crystal  case  theory  remark  result
reaction Al(CH3)2BrCl* → Al(CH3)BrCl* + CH3* on Al-terminated D0₂₃-ZrAl3(110)  -  optB88-vdW//rev-vdW-DF2  this method puts whole depositions too far uphill  surface reaction energy ΔE, each adsorbate in its own cell -0.37 eV
glassy Ta3N5  reaction Ta-N + HBr → Ta-Br + H-N of one molecule with one Ta-N bond, breaking one 1.93 Å bond, chosen for its low saddle-point energy, between an attacked Ta with 6 N ligands and a leaving N linking 2 Ta at an angle of 145°  PBE0-D3(BJ) on r²SCAN+rVV10 geometries  the same calculation in r2SCAN+rVV10 missed its lab check on reaction energies; a learned potential made the glass; other bonds change too; the search is unsure in glasses with a metal; the molecule falls apart with no barrier; the attacked bond doesn't fully break  ΔrE relative to the infinitely separated molecule and glass, negative if exoergic -0.41 eV